DFT results

Calculations on LiHfPdIn (F4̄3m) with SevenNet-l3i5 (machine-learned potential) yield a bulk modulus B0 of 101 GPa.

With HSE, we obtain for MgY₂Ag (Fm3̄m) a bulk modulus B0 of 52 GPa.

With GGA-PBEsol, we obtain for MgTiIrGa (F4̄3m) a bulk modulus B0 of 161 GPa.

Calculations on Au2NaAg5 (Cmmm) with r²SCAN yield a bulk modulus B0 of 92 GPa.

With SOGGA, we obtain for PdPtBr₆ (R3̄) a bulk modulus B0 of 41 GPa.

With PET-OMAD-S (machine-learned potential), we obtain for CuSb₂ (Pnnm) a bulk modulus B0 of 78 GPa.

Calculations on SrCa₂Te₃ (P3̄m1) with PET-OMat-S+D3(BJ) (machine-learned potential) yield a bulk modulus B0 of 40 GPa.

With HSEsol, we obtain for Y3FeSb (Pm-3m) a bulk modulus B0 of 59 GPa.

With PET-OMAD-S (machine-learned potential), we obtain for MgCu₂Zn₄ (I4/mmm) a bulk modulus B0 of 95 GPa.

With MACE-MPA-0 (machine-learned potential), we obtain for Ca₃IrAl₃Si₂ (P6̄2m) a bulk modulus B0 of 79 GPa.

With HISS, we obtain for WVC2 (Pmm2) a bulk modulus B0 of 376 GPa.

With HSE, we obtain for In3BN4 (P-43m) a bulk modulus B0 of 183 GPa.